First-principles data

bare W(110) vs. amorphous Si3N4, NH2 and NH densities 4.3 and 4.3 nm⁻², initial uptake of MoCl5 after the inhibitor isopropanol (100 Pa; a layer with a one-molecule gap in each cell wherever it stays), precursor pressure of 10 Pa | transition-state theory on r2SCAN+rVV10 (no better than guessing on published processes) (remark: this method missed its lab check on sticking probabilities; first steps on ideal surfaces, not a film's selectivity; one patch of a glass that a learned potential made; the slab has a lower form; this approach missed its lab check on selectivity; uptake on Si3N4 is rough; uptake on W(110) is rough) | log10 of the uptake rate ratio of W(110) to Si3N4 at 250 °C: 0.0 | log10 of the uptake rate ratio of W(110) to Si3N4 at 400 °C: 0.1 | log10 of the uptake rate ratio of W(110) to Si3N4 at 550 °C: 0.5